DFT results

a-InGaZnO4 obtained at a quenching rate of 3 K ps⁻¹, O atom (neighbours Ga at 1.87 Å (which has 4 O), Zn at 1.93 Å (4 O), Zn at 2.06 Å (4 O), Zn at 2.20 Å (4 O); 2.64 Å from the defect) at an O vacancy (charge +1; the missing O was bonded to 1 In, 1 Ga and 2 Zn; nearest metals Zn at 1.9 Å, Ga at 2.0 Å, In at 2.5 Å, Zn at 2.9 Å and Ga at 3.7 Å) / LAK on r2SCAN geometries (remark: a learned potential made the glass; this form is never the stable one in HSE06) / s-like net spin within the atom's PAW radius: 0.007 electrons / p-projected spin density integrated over the atomic PAW sphere: 0.056 electrons